First-principles data

## isolated neutral Al–Hf atom pair, ΔE = E_pair − ΣE_atom, lowest electronic state identified
scalar-relativistic CCSD(T) results
remark: not checked against measurements; lacks spin-orbit coupling, which matters here; less sure, as one determinant describes the pair poorly
interaction energy (2 Å apart): 1.103 eV

## gaseous Mo(NMe2)2, name: bis(dimethylamido)molybdenum
binary-encounter-Bethe (BEB) theory on Hartree-Fock orbitals with an ωB97M-V threshold results
remark: not checked against measurements; Hartree-Fock's electronic state may differ from DFT's
peak total electron-impact ionization cross section: 21.0 Å²
electron energy at the peak of the ionization cross section: 74 eV

## gas-phase dissociation TeH(OMe) → TeH + OCH3
ωB97M-V//ωB97X-D3(BJ) results
remark: not checked against measurements
bond dissociation energy at 0 K: 1.92 eV

## cyclo[C(CH2CH3)CH2CH2CH2CH2CH] adsorbed on Mo(110)
r2SCAN+rVV10//rev-vdW-DF2 results
remark: the same calculation in rev-vdW-DF2 missed its lab check
adsorption energy (negative if bound): -1.86 eV
formation energy (against CH4(g) and H2(g)): 5.33 eV